formula & space group & system & method & remark & result \\
\hline
monoclinic Zn3Mo2O9 & #11 & - & HSE06 with spin-orbit coupling where it matters, at 300 K & - & HSE06 electron DOS mass 4.38 mₑ \\
monoclinic Y4Co4Ga(100) surface & #12 & - & r²SCAN & - & work function 2.58 eV \\
triclinic NbSb7F40 & #2 & - & HSE & - & computed bandgap energy 6.05 eV \\
TaNb2Te6 & C2/m & - & r2SCAN+rVV10 & - & formation energy from the elements -0.50 eV/atom \\
Nb2Te3 & C2/m & no spin & r2SCAN+rVV10 & - & formation energy from the elements -0.54 eV/atom \\
orthorhombic CdHf6N4 & #63 & - & r²SCAN & - & formation energy from the elements -1.35 eV/atom \\
monoclinic Cu2HgSnSeS3 & #8 & - & the study of doping limits (r2SCAN, against HSE06's band edges) & - & n-type doping limit (E_CBM − E_F) -0.15 eV; p-type doping limit above the VBM 0.18 eV \\
rhombohedral Pu2Cu7 & #166 & - & r²SCAN & - & compression modulus 106 GPa \\
orthorhombic Ca3Pd3Al & #63 & - & r²SCAN & - & ρ_calc 4.96 g/cm^3; E_compound − E_competing phases 16 meV atom⁻¹; E_coh 3.90 eV/atom; DOS(E_F) 0.45 per eV per atom \\
tetragonal Mn7Ge & #107 & - & r²SCAN & the magnetic order is undecided & maximum magnetic moment on an individual atom 3.69 μB; saturation magnetic polarisation J_s 0.00 T; absolute DOS spin polarization at E_F 0.00 %; E(lowest non-FM order) − E(FM) -180 meV per magnetic atom \\
cubic In3VO6 & #206 & - & r2SCAN+U & - & computed minimum direct band gap 1.23 eV; computed band-gap energy (incl. SOC) 1.20 eV \\
defect chalcopyrite HgGa2Te4 & I-4 & - & r2SCAN+rVV10 & - & formation energy from the elements -0.35 eV/atom \\